Computed values

When the (1 0 0) surface of GaPtMg2Sr (I4mm) (film 4.4 angstroms in thickness) is calculated with r²SCAN, the mean distance to the nearest neighbour is 2.606 Å, the distance between the film's outermost nuclei is 3.094 Å and the shortest distance between two atoms is 2.414 Å. We ran PBEsol on a (100) film of BaCuGe3 (about 9 Å thick (on the ordered crystal's own axes), with Pt for the outermost Cu) and found that its mean distance to the nearest neighbour is 2.648 Å, its height between the outermost atoms is 6.910 Å and its distance from a replaced site to the nearest atom of the rest of the film is 2.434 Å. When the (1 1 0) surface of In4MgCa3 (P4/mmm) (film 5.3 angstroms in thickness) is calculated with r²SCAN, the mean distance to the nearest neighbour is 3.211 Å and the shortest distance between two atoms is 3.087 Å. We ran r²SCAN on the (0001) surface of magnesium bismuthide (R-3c) (film 11.5 angstroms in thickness) and found that its mean distance to the nearest neighbour is 2.874 Å, its distance between the film's outermost nuclei is 11.60 Å and its shortest distance between two atoms is 2.791 Å. When the (0 0 1) surface of MoV2Ge6 (C222) (film 13.2 angstroms in thickness) is calculated with PBEsol, the mean distance to the nearest neighbour is 2.541 Å, the distance between the film's outermost nuclei is 11.31 Å and the shortest distance between two atoms is 2.471 Å. We ran PBEsol on the (10-10) surface of RhZrAs (P-62m) (film 22.9 angstroms in thickness) (remark: doubtful: the cell's symmetry or starting geometry may have kept it from a lower structure) and found that its mean distance to the nearest neighbour is 2.571 Å, its distance between the film's outermost nuclei is 21.54 Å and its shortest distance between two atoms is 2.471 Å. We ran r²SCAN on the (100) surface of NiHfAs2 (P4/nmm) (9.5 Å film) and found that its mean distance to the nearest neighbour is 2.494 Å, its distance between the film's outermost nuclei is 8.082 Å and its shortest distance between two atoms is 2.242 Å. We ran PBEsol on the (1 0 0) surface of Cd2Cu9Pr (P4/mbm) (film 4.2 angstroms in thickness) and found that its mean distance to the nearest neighbour is 2.504 Å, its distance between the film's outermost nuclei is 2.773 Å and its shortest distance between two atoms is 2.384 Å. When the (1 1 0) surface of RhMg2 (I4/mmm) (film 8.9 angstroms in thickness) is calculated with r²SCAN, the mean distance to the nearest neighbour is 2.631 Å, the distance between the film's outermost nuclei is 6.804 Å and the shortest distance between two atoms is 2.587 Å. When the (0 1 0) surface of Ga3NiMg2 (Cmcm) (film 8.5 angstroms in thickness) is calculated with r²SCAN, the mean distance to the nearest neighbour is 2.584 Å, the distance between the film's outermost nuclei is 7.326 Å and the shortest distance between two atoms is 2.355 Å. We ran PBEsol on a (10-10)-oriented film of PdCrP (approximately 11 Å thick, with W on the outermost Cr sites) and found that its mean distance to the nearest neighbour is 2.357 Å, its height between the outermost atoms is 9.288 Å and its distance from a replaced site to the nearest atom of the rest of the film is 2.358 Å. We ran PBEsol on a (100) film of Rb2PBr5 (about 12 Å thick (on the ordered crystal's own axes), with Cl for the outermost Br) and found that its mean distance to the nearest neighbour is 2.676 Å, its height between the outermost atoms is 10.96 Å and its distance from a replaced site to the nearest atom of the rest of the film is 2.243 Å. When the (1 0 1) surface of Al4ZnIr5 (P4/mmm) (film 11.7 angstroms in thickness) is calculated with r²SCAN, the mean distance to the nearest neighbour is 2.503 Å, the distance between the film's outermost nuclei is 10.91 Å and the shortest distance between two atoms is 2.431 Å. When the (0 0 1) surface of MgNaCsO2 (C2/c) (film 9.7 angstroms in thickness) is calculated with HSE06, the mean distance to the nearest neighbour is 2.211 Å, the distance between the film's outermost nuclei is 8.952 Å and the shortest distance between two atoms is 1.853 Å. When the (11-20) surface of AlIrBaO6 (P312) (film 10.1 angstroms in thickness) is calculated with r²SCAN, the mean distance to the nearest neighbour is 1.914 Å, the distance between the film's outermost nuclei is 10.97 Å and the shortest distance between two atoms is 1.685 Å. When the (0 1 0) surface of Cu4Ag5 (Fmmm) (film 8.1 angstroms in thickness) is calculated with r²SCAN, the mean distance to the nearest neighbour is 2.611 Å, the distance between the film's outermost nuclei is 6.174 Å and the shortest distance between two atoms is 2.380 Å. When an ultrathin sheet of Zr3HfS8 (R-3m) (2 ML) is calculated with HSE06+D3, the mean distance to the nearest neighbour is 2.543 Å, the height between the outermost atoms is 9.008 Å and the mean spacing of the layers is 6.129 Å. When the (1 0 0) surface of MoW3 (I4/mmm) (film 6.7 angstroms in thickness) is calculated with r²SCAN, the mean distance to the nearest neighbour is 2.678 Å, the distance between the film's outermost nuclei is 4.351 Å and the shortest distance between two atoms is 2.665 Å. When the (010) surface of Ba2Bi2O2Te3 (C2/m) (4.3 Å film) is calculated with r²SCAN, the mean distance to the nearest neighbour is 2.436 Å, the distance between the film's outermost nuclei is 2.329 Å and the shortest distance between two atoms is 2.103 Å. When a (110)-oriented film of In2Y3La (t_film ≈ 9 Å, surface ∥ parent {10-10}_hex, Pb replacing the outermost In) is calculated with PBEsol, the mean distance to the nearest neighbour is 3.079 Å, the height between the outermost atoms is 7.677 Å and the distance from a replaced site to the nearest atom of the rest of the film is 3.098 Å. We ran PBEsol on the (0 1 0) surface of AgScF4 (P21/c) (film 10.3 angstroms in thickness) and found that its mean distance to the nearest neighbour is 2.017 Å, its distance between the film's outermost nuclei is 9.669 Å and its shortest distance between two atoms is 1.902 Å. We ran PBEsol on the (0 1 0) surface of Ni3Pt (C2/m) (film 6.5 angstroms in thickness) and found that its mean distance to the nearest neighbour is 2.422 Å, its distance between the film's outermost nuclei is 5.159 Å and its shortest distance between two atoms is 2.383 Å. We ran r²SCAN on the (11-20) surface of Pt4Cu3Al3 (P3m1) (4.2 Å film) and found that its mean distance to the nearest neighbour is 2.455 Å, its distance between the film's outermost nuclei is 2.390 Å and its shortest distance between two atoms is 2.404 Å. When the (0 1 0) surface of Zr4BTe4 (C2/m) (film 3.7 angstroms in thickness) is calculated with PBEsol, the mean distance to the nearest neighbour is 2.537 Å, the distance between the film's outermost nuclei is 3.774 Å and the shortest distance between two atoms is 2.254 Å.